Simulation summary

According to DFT-r2SCAN, YHf2ZrN4 (Imma) has a N 2p orbital occupancy per atom of 4.1 and an EF-referenced center of mass of the occupied N 2p partial DOS of -5.19 eV.
At the r2SCAN+rVV10 level, monoclinic C8H6N4O2 (P2_1/c) shows a C 2p orbital occupancy per atom of 2.7, a normalized first moment of the occupied C 2p projected density of states about the VBM of -4.82 eV, a H 1s orbital occupancy per atom of 0.7, a normalized first moment of the occupied H 1s projected density of states about the VBM of -6.01 eV, an O 2p orbital occupancy per atom of 4.7 and a normalized first moment of the occupied O 2p projected density of states about the VBM of -3.63 eV.
According to DFT-r2SCAN, tetragonal SnCu2LaSb (P4/nmm) has a Sn 5s orbital occupancy per atom of 1.4, an EF-referenced center of mass of the occupied Sn 5s partial DOS of -7.71 eV, a Sn 5p orbital occupancy per atom of 2.9, an EF-referenced center of mass of the occupied Sn 5p partial DOS of -3.38 eV, a Sb 5s orbital occupancy per atom of 1.5 and an EF-referenced center of mass of the occupied Sb 5s partial DOS of -10.34 eV.
At the DFT-r2SCAN level, SrPd2Ag4 (I4/mmm) shows a Pd 4d orbital occupancy per atom of 9.5, an EF-referenced center of mass of the occupied Pd 4d partial DOS of -2.17 eV, an Ag 4d orbital occupancy per atom of 9.9 and an EF-referenced center of mass of the occupied Ag 4d partial DOS of -4.80 eV.
According to r2SCAN+rVV10, NbTeI3 (P2/c) has an I 5p orbital occupancy per atom of 5.2 and a normalized first moment of the occupied I 5p projected density of states about the VBM of -2.53 eV.
At the DFT-r2SCAN level, orthorhombic Mn2MgSc6 (Immm) shows a Sc 3d orbital occupancy per atom of 1.9, an EF-referenced center of mass of the occupied Sc 3d partial DOS of -1.03 eV, a Mn 3d orbital occupancy per atom of 5.7 and an EF-referenced center of mass of the occupied Mn 3d partial DOS of -2.75 eV.
According to DFT-r2SCAN, trigonal AlY2F9 (P-3m1) has an Y 4d orbital occupancy per atom of 0.9, a normalized first moment of the occupied Y 4d projected density of states about the VBM of -1.82 eV, an Al 3p orbital occupancy per atom of 0.5, a normalized first moment of the occupied Al 3p projected density of states about the VBM of -2.89 eV, a F 2p orbital occupancy per atom of 5.6 and a normalized first moment of the occupied F 2p projected density of states about the VBM of -1.28 eV.
According to r2SCAN+rVV10, orthorhombic NaBr3 (Pnma) has a Br 4p orbital occupancy per atom of 5.3 and a normalized first moment of the occupied Br 4p projected density of states about the VBM of -1.68 eV.